Calculated properties

Task: estimate the DFT (r2SCAN) result for NbMo4Ir5 in P4/mmm.
Answer: number of 4d electrons per niobium atom in filled states 4.2, mean energy of the filled niobium 4d states measured from the Fermi level -2.59 eV, number of 4d electrons per molybdenum atom in filled states 5.2, mean energy of the filled molybdenum 4d states measured from the Fermi level -3.01 eV, number of 5d electrons per iridium atom in filled states 7.8 and mean energy of the filled iridium 5d states measured from the Fermi level -3.46 eV

Q: What does DFT (r2SCAN) give for SrAgZn2 in Pmn21?
A: The number of 4d electrons per silver atom in filled states is 9.9, the mean energy of the filled silver 4d states measured from the Fermi level is -5.18 eV, the number of 3d electrons per zinc atom in filled states is 10 and the mean energy of the filled zinc 3d states measured from the Fermi level is -7.45 eV.

Q: What does DFT (r2SCAN) give for Zr3Au2Al7 in R-3m?
A: The number of 4d electrons per zirconium atom in filled states is 3.2, the mean energy of the filled zirconium 4d states measured from the Fermi level is -2.20 eV, the number of 5d electrons per gold atom in filled states is 9.6, the mean energy of the filled gold 5d states measured from the Fermi level is -6.54 eV, the number of 3p electrons per aluminum atom in filled states is 2.4 and the mean energy of the filled aluminum 3p states measured from the Fermi level is -4.32 eV.

Task: estimate the DFT (r2SCAN) result for SrZr2Pt2 in I4/mmm.
Answer: number of 4d electrons per zirconium atom in filled states 3.2, mean energy of the filled zirconium 4d states measured from the Fermi level -2.50 eV, number of 5d electrons per platinum atom in filled states 8.9 and mean energy of the filled platinum 5d states measured from the Fermi level -4.26 eV

Q: What does r2SCAN+rVV10 give for Cs2P3 in Fmmm?
A: The number of 5p electrons per cesium atom in filled states is 6.0, the occupied Cs 5p band centre relative to the VBM is -9.47 eV, the number of 3p electrons per phosphorus atom in filled states is 3.8 and the occupied P 3p band centre relative to the VBM is -3.38 eV.

Task: estimate the DFT (r2SCAN) result for Y3RuAl3Sn2 in P-62m.
Answer: number of 5s electrons per tin atom in filled states 1.2, mean energy of the filled tin 5s states measured from the Fermi level -7.89 eV, number of 5p electrons per tin atom in filled states 3.0 and mean energy of the filled tin 5p states measured from the Fermi level -2.56 eV

Q: What does r2SCAN+rVV10 give for Sr4Pd3Bi8 in P-4m2?
A: The number of 4d electrons per palladium atom in filled states is 9.4, the mean energy of the filled palladium 4d states measured from the Fermi level is -3.15 eV, the number of 6s electrons per bismuth atom in filled states is 1.8, the mean energy of the filled bismuth 6s states measured from the Fermi level is -10.75 eV, the number of 6p electrons per bismuth atom in filled states is 3.7 and the mean energy of the filled bismuth 6p states measured from the Fermi level is -2.17 eV.

Q: What does r2SCAN+rVV10 give for Tl4SnTe3 in I4/mcm?
A: The number of 5s electrons per tellurium atom in filled states is 1.8, the occupied Te 5s band centre relative to the VBM is -10.88 eV, the number of 5p electrons per tellurium atom in filled states is 4.3 and the occupied Te 5p band centre relative to the VBM is -2.25 eV.

Task: estimate the r2SCAN+rVV10 result for Tl3Ce2YS6 in C2/m.
Answer: number of 6s electrons per thallium atom in filled states 1.9, occupied Tl 6s band centre relative to the VBM -5.35 eV, number of 6p electrons per thallium atom in filled states 0.9, number of 5d electrons per cerium atom in filled states 1.7, number of 4f electrons per cerium atom in filled states 1.2 and occupied Ce 4f band centre relative to the VBM -0.34 eV

Task: estimate the DFT (r2SCAN) result for NaCaNi in P-3m1.
Answer: number of 3d electrons per nickel atom in filled states 9.0 and mean energy of the filled nickel 3d states measured from the Fermi level -1.91 eV

Task: estimate the r2SCAN+rVV10 result for NH4ZnBr3 in P1.
Answer: number of 4p electrons per bromine atom in filled states 5.6 and occupied Br 4p band centre relative to the VBM -1.39 eV

Q: What does DFT (r2SCAN) give for ZrTa4Nb5 in P4/mmm?
A: The number of 4d electrons per zirconium atom in filled states is 3.1, the mean energy of the filled zirconium 4d states measured from the Fermi level is -1.40 eV, the number of 5d electrons per tantalum atom in filled states is 3.9, the mean energy of the filled tantalum 5d states measured from the Fermi level is -1.65 eV, the number of 4d electrons per niobium atom in filled states is 4.3 and the mean energy of the filled niobium 4d states measured from the Fermi level is -1.66 eV.

Task: estimate the DFT (r2SCAN) result for Y2Ti2Ge2C in I4/mmm.
Answer: number of 4d electrons per yttrium atom in filled states 2.1, mean energy of the filled yttrium 4d states measured from the Fermi level -2.59 eV, number of 3d electrons per titanium atom in filled states 2.8, mean energy of the filled titanium 3d states measured from the Fermi level -2.49 eV, number of 4s electrons per germanium atom in filled states 1.4 and mean energy of the filled germanium 4s states measured from the Fermi level -8.86 eV

Task: estimate the DFT (r2SCAN) result for Ag8In4Ga in Pmm2.
Answer: number of 4s electrons per gallium atom in filled states 1.4, mean energy of the filled gallium 4s states measured from the Fermi level -6.26 eV, number of 4p electrons per gallium atom in filled states 2.3 and mean energy of the filled gallium 4p states measured from the Fermi level -3.18 eV

Task: estimate the DFT (r2SCAN) result for Ti2AlSn3 in Amm2.
Answer: number of 5p electrons per tin atom in filled states 2.8 and mean energy of the filled tin 5p states measured from the Fermi level -3.45 eV

Q: What does DFT (r2SCAN) give for Gd2Ti2O7 in Cmc21?
A: The number of 5d electrons per gadolinium atom in filled states is 1.1, the occupied Gd 5d band centre relative to the VBM is -2.80 eV, the number of 4f electrons per gadolinium atom in filled states is 7.1, the occupied Gd 4f band centre relative to the VBM is -2.65 eV, the number of 3d electrons per titanium atom in filled states is 2.0 and the occupied Ti 3d band centre relative to the VBM is -2.99 eV.

Task: estimate the DFT (r2SCAN) result for CaIn2SnO6 in R3.
Answer: number of 5s electrons per indium atom in filled states 0.6, occupied In 5s band centre relative to the VBM -4.46 eV, number of 5p electrons per indium atom in filled states 0.7, occupied In 5p band centre relative to the VBM -2.55 eV, number of 5s electrons per tin atom in filled states 0.7 and occupied Sn 5s band centre relative to the VBM -5.67 eV

Q: What does DFT (r2SCAN) give for Sc3NiIr2Sn3 in P-62m?
A: The number of 3d electrons per scandium atom in filled states is 1.9, the mean energy of the filled scandium 3d states measured from the Fermi level is -2.34 eV, the number of 3d electrons per nickel atom in filled states is 8.9, the mean energy of the filled nickel 3d states measured from the Fermi level is -2.25 eV, the number of 5d electrons per iridium atom in filled states is 8.1 and the mean energy of the filled iridium 5d states measured from the Fermi level is -2.67 eV.

Q: What does DFT (r2SCAN) give for Y3Cu2Ag4 in C2/m?
A: The number of 4d electrons per yttrium atom in filled states is 2.2, the mean energy of the filled yttrium 4d states measured from the Fermi level is -2.15 eV, the number of 3d electrons per copper atom in filled states is 9.7, the mean energy of the filled copper 3d states measured from the Fermi level is -2.88 eV, the number of 4d electrons per silver atom in filled states is 9.8 and the mean energy of the filled silver 4d states measured from the Fermi level is -5.30 eV.

Task: estimate the r2SCAN+rVV10 result for Tl2AtBr in R-3m.
Answer: number of 6s electrons per thallium atom in filled states 2.0, occupied Tl 6s band centre relative to the VBM -4.29 eV, number of 6p electrons per thallium atom in filled states 0.9, number of 6p electrons per astatine atom in filled states 5.2, occupied At 6p band centre relative to the VBM -1.47 eV and number of 4p electrons per bromine atom in filled states 5.4

Q: What does DFT (r2SCAN) give for Pd3SnSb in Cm?
A: The number of 5s electrons per antimony atom in filled states is 1.6, the mean energy of the filled antimony 5s states measured from the Fermi level is -9.82 eV, the number of 5p electrons per antimony atom in filled states is 3.3 and the mean energy of the filled antimony 5p states measured from the Fermi level is -3.62 eV.

Q: What does r2SCAN+rVV10 give for Ca8Bi5I in I-4?
A: The number of 6s electrons per bismuth atom in filled states is 1.8, the occupied Bi 6s band centre relative to the VBM is -10.22 eV, the number of 6p electrons per bismuth atom in filled states is 4.9, the occupied Bi 6p band centre relative to the VBM is -1.65 eV, the number of 5p electrons per iodine atom in filled states is 5.7 and the occupied I 5p band centre relative to the VBM is -5.01 eV.

Q: What does DFT (r2SCAN) give for K2Cr2SnS6 in C2/m?
A: The number of 5p electrons per tin atom in filled states is 2.0, the number of 3p electrons per sulfur atom in filled states is 4.8 and the occupied S 3p band centre relative to the VBM is -2.10 eV.

Task: estimate the r2SCAN+U+rVV10 result for KAg2MoBr8 in P-1.
Answer: number of 4p electrons per bromine atom in filled states 5.4 and mean energy of the filled bromine 4p states measured from the Fermi level -2.25 eV

Task: estimate the DFT (r2SCAN) result for KAuAt4O12 in C2.
Answer: number of 2p electrons per oxygen atom in filled states 4.9 and occupied O 2p band centre relative to the VBM -2.34 eV

Task: estimate the DFT (r2SCAN) result for La2H4Se in R-3m.
Answer: number of 4p electrons per selenium atom in filled states 4.6 and occupied Se 4p band centre relative to the VBM -1.79 eV

Q: What does DFT (r2SCAN) give for ThNiIn in P-62m?
A: The number of 6d electrons per thorium atom in filled states is 2.9, the mean energy of the filled thorium 6d states measured from the Fermi level is -2.37 eV, the number of 5f electrons per thorium atom in filled states is 0.5, the mean energy of the filled thorium 5f states measured from the Fermi level is -1.45 eV, the number of 3d electrons per nickel atom in filled states is 8.8 and the mean energy of the filled nickel 3d states measured from the Fermi level is -2.00 eV.

Task: estimate the DFT (r2SCAN) result for Nb2FeGe2 in C2/m.
Answer: number of 4d electrons per niobium atom in filled states 4.3, mean energy of the filled niobium 4d states measured from the Fermi level -2.58 eV, number of 3d electrons per iron atom in filled states 6.9, mean energy of the filled iron 3d states measured from the Fermi level -2.36 eV, number of 4s electrons per germanium atom in filled states 1.3 and mean energy of the filled germanium 4s states measured from the Fermi level -9.95 eV

Q: What does DFT (r2SCAN) give for BaCuSn2 in Cmcm?
A: The number of 5p electrons per tin atom in filled states is 3.2 and the mean energy of the filled tin 5p states measured from the Fermi level is -2.28 eV.

Q: What does DFT (r2SCAN) give for Ca3IrIn3Sn2 in P-62m?
A: The number of 5d electrons per iridium atom in filled states is 8.3, the mean energy of the filled iridium 5d states measured from the Fermi level is -1.82 eV, the number of 5s electrons per indium atom in filled states is 1.2, the mean energy of the filled indium 5s states measured from the Fermi level is -5.66 eV, the number of 5p electrons per indium atom in filled states is 2.3 and the mean energy of the filled indium 5p states measured from the Fermi level is -2.88 eV.

Task: estimate the r2SCAN+rVV10 result for Mg3GaBi2 in C2/m.
Answer: number of 4s electrons per gallium atom in filled states 1.7, mean energy of the filled gallium 4s states measured from the Fermi level -5.42 eV, number of 4p electrons per gallium atom in filled states 2.5, number of 6s electrons per bismuth atom in filled states 1.9, mean energy of the filled bismuth 6s states measured from the Fermi level -11.01 eV and number of 6p electrons per bismuth atom in filled states 4.3

Task: estimate the DFT (r2SCAN) result for KNa2GaO3 in Pnma.
Answer: number of 3p electrons per potassium atom in filled states 5.9, occupied K 3p band centre relative to the VBM -12.41 eV, number of 4s electrons per gallium atom in filled states 0.6, occupied Ga 4s band centre relative to the VBM -6.10 eV, number of 4p electrons per gallium atom in filled states 0.9 and occupied Ga 4p band centre relative to the VBM -2.43 eV